Calculated properties

Calculations on V2Ru3Ge2 [R3m] with PET-OMat-S (machine-learned potential) yield an elastic tensor component C44 of 77.93 GPa, a Poisson's ratio (Hill) of 0.319, an aggregate compressional wave velocity VP of 6.032 km s⁻¹, a polycrystalline shear wave velocity of 3.108 km s⁻¹ and a Debye characteristic temperature from elastic data of 422.6 K.